DFT results

According to HSE06+D3, tetragonal Li5SbTe [P4/mmm, No. 123] has a magnetic moment per atom of 0.0 μB per atom.
At the r2SCAN+rVV10 level, trigonal Cs6Li6Sc47In37Te96 [P-3m1, No. 164] shows an average volume per atom of 31 Å^3/atom.
According to DFT-r2SCAN, the tetragonal Hf3Ge(211) surface [P4_2/n, No. 86] has a surface formation energy of 2.1 J m-2.
At the DFT-r2SCAN level, tetragonal V2B [I4/mcm, No. 140] shows an elongation of the Wulff shape of 1, a Wulff shape flatness of 1.09, a surface area fraction of the dominant form on the equilibrium crystal shape of 42 %, an average surface energy of the equilibrium crystal shape of 3.49 J m-2, an energy of formation of a 5 nm nanocrystal of -0.329 eV per atom and an equilibrium morphology sphericity of 0.98.
According to DFT-r2SCAN, orthorhombic Zr2Si3As [Cmcm, No. 63] has a formation energy per atom of -0.7 eV per atom.
At the HSEsol level, tetragonal K2NaSiH3S2 [I4cm, No. 108] shows a theoretical direct band gap of 4.27 eV, a theoretical density of 1.81 g/cm^3 and a decomposition energy ΔEd (compound minus competing phases) of 69 meV per atom.
At the DFT-r2SCAN level, Ba2Pd5Ge4 [Cmce] shows an elastic shear modulus of 33 GPa and an elastic modulus (E) of 87 GPa.
According to DFT-HSE06, AlTiO3F [P42/m] has a theoretical direct band gap of 3.93 eV.
According to G₀W₀@r2SCAN, rhombohedral LiGe2(AsO4)3 [R-3c, No. 167] has a theoretical Eg^QP (G₀W₀) of 5.52 eV.
At the DFT-r2SCAN level, Co4AlSi3 [Im-3m] shows an average volume per atom of 11 Å^3/atom.
According to DFT-r2SCAN, the L12 PtCu3(111) surface has an E_vac − EF of 5.0 eV.
At the RPBE level, the (001) surface of KCu2O2 [I41/amd] shows a non-dissociative O2 adsorption energy with the RPBE functional of -0.14 eV.
According to DFT-r2SCAN, cubic KHfO3 [Pm-3m, No. 221] has an average surface energy of the equilibrium crystal shape of 0.40 J m-2, a surface area fraction of the dominant form on the equilibrium crystal shape of 100 %, a Wulff shape flatness of 1, an elongation of the Wulff shape of 1, an equilibrium morphology sphericity of 0.90 and an energy of formation of a 5 nm nanocrystal of -2.646 eV per atom.
According to DFT-PBEsol, MoIr5Pt3 [R-3m] has a bulk modulus K of 341 GPa.
At the derived from a search for surface states (r2SCAN) level, AlSiCN [Pmc21] (remark: may differ on a face or cut of like energy) shows a bulk bandgap retention at the surface with a semilocal functional of 57 %.
At the DFT-r2SCAN level, orthorhombic FeGaSiO5 [Pnma, No. 62] shows a maximum on-site magnetic moment of 3.91 μB, a μ0M of 0.00 T and an energy of the lowest non-ferromagnetic order relative to the ferromagnetic state of -30 meV per magnetic atom.
According to DFT-r2SCAN, the triclinic TlCuMg17Cd5S24(001) surface [P1, No. 1] has a surface formation energy of 0.6 J m-2.
According to DFT-PBEsol, tetragonal Hf3Os2Ag2 [I4/mmm, No. 139] has an average volume per atom of 17 Å^3/atom.
According to r2SCAN+rVV10, monoclinic CuNbMo2Se6 [P2/m, No. 10] has an elastic shear modulus of 39 GPa and an elastic modulus (E) of 99 GPa.
At the DFT-r2SCAN level, NaSi6N4 [P1] shows an elastic shear modulus of 93 GPa and an elastic modulus (E) of 230 GPa.
At the DFT-r2SCAN level, trigonal VCr2C2H [P-3m1, No. 164] shows a theoretical density of 5.84 g/cm^3, a decomposition energy ΔEd (compound minus competing phases) of 29 meV per atom, a cohesive energy of 5.10 eV per atom and an electronic density of states at the Fermi level N(EF) of 0.41 per eV per atom.
At the r2SCAN+D4 level, monoclinic SbAsOSeS [P2_1/c, No. 14] shows a formation energy per atom of -0.5 eV per atom.
According to DFT-HSE06, trigonal RbCu3S2 [P-3m1, No. 164] has a theoretical energy band gap of 2.6 eV.
At the DFT-HSE06 level, rhombohedral ScCrO3 [R-3, No. 148] shows an average volume per atom of 11 Å^3/atom.
According to DFT-r2SCAN, tetragonal CoIr4Zn2SiB2 [P4/mbm, No. 127] has an elastic shear modulus of 107 GPa and an elastic modulus (E) of 283 GPa.
At the r2SCAN+rVV10 level, the pyrochlore La2Ce2O7(110) surface shows a surface formation energy of 1.2 J m-2.
At the DFT-r2SCAN level, tetragonal Zr3Ni [I-42m, No. 121] shows a theoretical density of 7.02 g/cm^3, a decomposition energy ΔEd (compound minus competing phases) of 53 meV per atom, a cohesive energy of 5.61 eV per atom and an electronic density of states at the Fermi level N(EF) of 1.18 per eV per atom.
According to DFT-r2SCAN, La2TiVO6 [P21/c] has a bulk modulus K of 176 GPa.
According to DFT-HSE06, monoclinic Cs2CuAlCl2F4 [P2_1/m, No. 11] has a theoretical direct band gap of 4.90 eV, a theoretical band gap with SOC of 4.83 eV, a theoretical density of 2.78 g/cm^3 and a decomposition energy ΔEd (compound minus competing phases) of 29 meV per atom.
At the r2SCAN+rVV10 level, rhombohedral TlRhS2 [R-3m, No. 166] shows a formation energy per atom of -0.5 eV per atom.
According to DFT-r2SCAN, tetragonal FePt4Cd [P4/mmm, No. 123] has a bulk modulus K of 201 GPa.
At the DFT-r2SCAN level, triclinic Ca23PbW7PoO48 [P-1, No. 2] shows an average volume per atom of 13 Å^3/atom.